Calculated properties

Cu₃TeF₈ [C222, #21] was studied in r²SCAN, where its lattice constant a equals 5.453 Å, its lattice constant b equals 10.02 Å, its lattice constant c equals 6.590 Å, its density equals 4.338 g/cm³ and its mean distance to the nearest neighbour equals 2.046 Å.